DFT results

Ba3SiO5 (I4/mcm), at 300 K by DFT (r2SCAN) -> four-phonon scattering as a percentage of all scattering of heat-carrying phonons 19, off-diagonal contribution to lattice thermal conductivity in percent 25
CaSe2O5 (Pbcn), at 300 K by DFT (r2SCAN) -> four-phonon scattering as a percentage of all scattering of heat-carrying phonons 25, off-diagonal contribution to lattice thermal conductivity in percent 30
Zn4P6ON12 (I-43m), at 600 K by DFT (r2SCAN) -> four-phonon scattering as a percentage of all scattering of heat-carrying phonons 8, off-diagonal contribution to lattice thermal conductivity in percent 4
CaCuGeO4·H2O (P21/c), at 600 K by DFT (r2SCAN) -> four-phonon scattering as a percentage of all scattering of heat-carrying phonons 8